DFT results

Nb14WZn [P4/mmm], neutral W-on-Nb antisite (site 1 of 5), 32-atom cell
functional: DFT-r2SCAN
average outward displacement of the defect's nearest neighbors: -0.026 Å
largest host-atom relaxation distance: 0.026 Å

SnGe10Si [P3m1], neutral Ge vacancy (site 9 of 10), 48-atom cell
functional: DFT-r2SCAN
average outward displacement of the defect's nearest neighbors: -0.263 Å
largest host-atom relaxation distance: 0.293 Å

SrLa₃Au₄ [P4/mmm, tetragonal], neutral Sr_{La} center (site 3 of 3), 32-atom supercell
functional: DFT-r2SCAN
average outward displacement of the defect's nearest neighbors: 0.097 Å
largest host-atom relaxation distance: 0.097 Å

ordered Cd₀.₇₅Zn₀.₂₅Se₀.₇₅Te₀.₂₅ [Pmm2, orthorhombic], neutral V_{Cd} center (site 3 of 3), 32-atom supercell
functional: DFT-r2SCAN
average outward displacement of the defect's nearest neighbors: -0.168 Å
largest host-atom relaxation distance: 0.231 Å

Mo2RhPt [Pmm2], neutral Pt vacancy, 32-atom cell
functional: DFT-r2SCAN
average outward displacement of the defect's nearest neighbors: -0.042 Å
largest host-atom relaxation distance: 0.070 Å

Na2HSI [P21/m], neutral I vacancy, 40-atom cell
functional: DFT-r2SCAN
average outward displacement of the defect's nearest neighbors: -0.057 Å
largest host-atom relaxation distance: 0.115 Å

RhPtGe [F4̄3m, cubic], neutral Pt_{Rh} center, 24-atom supercell
functional: DFT-r2SCAN
average outward displacement of the defect's nearest neighbors: 0.036 Å
largest host-atom relaxation distance: 0.036 Å

PdAu₁₄In [Amm2, orthorhombic], neutral V_{Au} center (site 4 of 7), 32-atom supercell
functional: DFT-r2SCAN
average outward displacement of the defect's nearest neighbors: -0.053 Å
largest host-atom relaxation distance: 0.120 Å

MgPt6Al [P4/mmm], neutral Pt-on-Al antisite, 32-atom cell
functional: DFT-r2SCAN
average outward displacement of the defect's nearest neighbors: 0.024 Å
largest host-atom relaxation distance: 0.026 Å

Ru₄IrNiAl₄ [P4mm, tetragonal], neutral V_{Ru} center (site 1 of 4), 40-atom supercell
functional: DFT-r2SCAN
average outward displacement of the defect's nearest neighbors: -0.019 Å
largest host-atom relaxation distance: 0.232 Å

CaPdGa₁₁ [P1̄, triclinic], neutral V_{Ga} center (7-fold site), 26-atom supercell
functional: DFT-r2SCAN
average outward displacement of the defect's nearest neighbors: -0.437 Å
largest host-atom relaxation distance: 1.361 Å

Y8BTe4S3 [R-3m], neutral Te vacancy (site 1 of 2), 32-atom cell
functional: DFT-r2SCAN
average outward displacement of the defect's nearest neighbors: -0.002 Å
largest host-atom relaxation distance: 0.043 Å

Nb₆PdGa [Pm3̄, cubic], neutral Nb_{Ga} center, 32-atom supercell
functional: DFT-r2SCAN
average outward displacement of the defect's nearest neighbors: 0.029 Å
largest host-atom relaxation distance: 0.043 Å

Rb4KI5 [Immm], neutral K-on-Rb antisite (site 2 of 2), 30-atom cell
functional: DFT-HSE06
average outward displacement of the defect's nearest neighbors: -0.072 Å
largest host-atom relaxation distance: 0.076 Å

Sr2CaNbO6 [P21/c], neutral Nb vacancy, 40-atom cell
functional: DFT-r2SCAN
average outward displacement of the defect's nearest neighbors: -0.296 Å
largest host-atom relaxation distance: 1.880 Å

Ti₅Te₈ [C2/m, monoclinic], neutral V_{Ti} center (8-fold site), 26-atom supercell
functional: DFT-r2SCAN
average outward displacement of the defect's nearest neighbors: 0.001 Å
largest host-atom relaxation distance: 0.124 Å

parkerite-type Ni₃Bi₂Se₂, neutral Se_{Bi} center (site 1 of 2), 28-atom supercell
functional: DFT-r2SCAN
average outward displacement of the defect's nearest neighbors: -0.220 Å
largest host-atom relaxation distance: 0.336 Å

ordered Sn₀.₀₆₂₅Ge₀.₀₆₂₅Si₀.₈₇₅ [R3m, rhombohedral], neutral V_{Si} center (site 7 of 14), 48-atom supercell
functional: DFT-r2SCAN
average outward displacement of the defect's nearest neighbors: -0.252 Å
largest host-atom relaxation distance: 0.495 Å

CaGeO3 [R-3], neutral Ca vacancy, 40-atom cell
functional: DFT-r2SCAN
average outward displacement of the defect's nearest neighbors: 0.018 Å
largest host-atom relaxation distance: 0.383 Å

ordered PtSe₁.₅Te₀.₅ [P1, triclinic], neutral V_{Pt} center (next to 3 Se and 3 Te), 36-atom supercell
functional: r2SCAN+D3(BJ)
average outward displacement of the defect's nearest neighbors: -0.090 Å
largest host-atom relaxation distance: 0.600 Å

SrAuSi [P3m1, trigonal], neutral V_{Au} center, 54-atom supercell
functional: DFT-r2SCAN
average outward displacement of the defect's nearest neighbors: 0.129 Å
largest host-atom relaxation distance: 0.129 Å

Mg₁₄InBi [P6̄m2, hexagonal], neutral V_{Mg} center (next to 1 Bi, 1 In and 10 Mg), 48-atom supercell
functional: DFT-r2SCAN
average outward displacement of the defect's nearest neighbors: -0.040 Å
largest host-atom relaxation distance: 0.099 Å

Zr₂MoAu [P4/mmm, tetragonal], neutral V_{Mo} center, 32-atom supercell
functional: DFT-r2SCAN
average outward displacement of the defect's nearest neighbors: -0.036 Å
largest host-atom relaxation distance: 0.037 Å

Ni₇Cu₂ [P6̄2m, hexagonal], neutral V_{Ni} center (12-fold site), 27-atom supercell
functional: DFT-r2SCAN
average outward displacement of the defect's nearest neighbors: -0.031 Å
largest host-atom relaxation distance: 0.241 Å